Sc2SeTe2, two-dimensional crystal | PBEsol | hole mass (harmonic mean over directions) 0.170 m_e
Gd5Ru3Ga2 (space group I213) | PBE+U | volume 23 Å³ per atom
H2TaNbO6 (space group R3, No. 146) | LDA | calculated band gap 2.4 eV
Fe2Rh3In (space group P-3m1), +1% biaxial strain in the (11-20) plane | PBEsol | lattice constant a 4.309 Å | lattice constant c 5.375 Å | density 10.38 g/cm³ | mean distance to the nearest neighbour 2.583 Å | shortest distance from Rh to its first shell of neighbours 2.553 Å | longest distance from Rh to its first shell of neighbours 3.251 Å
SnSiO4 (space group Cmmm, No. 65) | RPBE+U | hole mass (harmonic mean over directions) 1.465 m_e
CdInAlTe4, two-dimensional crystal | PBE+D3(BJ) (remark: doubtful: it includes the strain energy of another functional's geometry) | formation energy -0.2 eV per atom
K3Cu3As2 (space group R-3m, No. 166), (0001) in-plane biaxial strain of -1.5% | LDA | hole mass (harmonic mean over directions) 0.519 m_e | energy relative to the unstrained cell 1.892 meV/atom | mean in-plane stress, positive in tension -0.934 GPa
NbGe (space group Fm-3m, No. 225) | PBE | volume 18 Å³ per atom
Sc4S3Se3, two-dimensional crystal | PBE | calculated smallest direct gap 1.556 eV
B2 RuAl (space group Pm-3m), +1.6% uniaxial strain along [001], other dimensions held | PBEsol | lowest optical phonon at the zone centre (negative if imaginary) 311.8 cm⁻¹
HfZrSe4 (space group P-4m2, No. 115) | LDA | volume 23 Å³ per atom
K3TaNb2O9 (space group Cm, No. 8), (100) in-plane biaxial strain of +2% | PBEsol | lattice constant a 5.583 Å | lattice constant b 5.771 Å | lattice constant c 12.20 Å | density 5.309 g/cm³ | mean distance to the nearest neighbour 2.081 Å | shortest distance from O to its first shell of neighbours 1.891 Å
LiCaZn2 (space group F-43m, No. 216) | r2SCAN | density of states within about 0.2 eV of the Fermi level 0.547 states/eV per atom | mean Fermi velocity 4.813 10⁵ m/s
EuPb3 (space group P4/mmm, No. 123) | r2SCAN | net magnetic moment 0.0 μB per atom
cubic SrTiO3 (space group Pm-3m, No. 221) | LDA (remark: doubtful) | lowest optical phonon at the zone centre (negative if imaginary) 51.97 cm⁻¹
BiSbS3 (space group C2/m, No. 12) | LDA | calculated smallest direct gap 0.167 eV
Sr2ZrVO6 (space group P4/mmm, No. 123), (001) in-plane biaxial strain of +4.5% | WC | net magnetic moment 0.1 μB per atom
Ga2AlPAs2 (space group Imm2, No. 44) | PBE | volume 23 Å³ per atom
CoAgAl2 (space group P4/mmm, No. 123), (001) in-plane biaxial strain of -2% | PBE | net magnetic moment 0.1 μB per atom
TiSSe, two-dimensional crystal | MS2 | density of states within about 0.2 eV of the Fermi level 0.135 states/eV per atom
Mg2CdZnO4 (space group P4/mmm, No. 123), (110) in-plane biaxial strain of -2% | HSE06@PBE | calculated band gap 1.7 eV
Ti6ZnSn (space group P-6m2, No. 187), (11-20) in-plane biaxial strain of -1% | PBEsol | volume 16 Å³ per atom
GaAlN2 (space group Cm, No. 8), +1% [010] uniaxial strain | HSE06@PBE | calculated band gap 4.3 eV
PbCd3Se2Te2 (space group Cm) | MACE-MPA-0 (machine-learned potential) | shear modulus (Hill average) 5.37 GPa | Young's modulus (Hill average) 14.55 GPa | Poisson's ratio (Hill average) 0.354 | longitudinal speed of sound in a polycrystal 2.050 km/s | transverse speed of sound in a polycrystal 0.973 km/s | elastic Debye temperature 99.60 K